crystal; space group; case; method; density of states N(E) averaged over approximately EF ± 0.2 eV [states/eV per atom]; spin polarization near EF [%]; maximum atom-resolved spin moment [μ_B]
CoIr3; R-3m; (11-20) surface plane, 8.0 Å film; HSE06; 0.575; -10.23; 2.433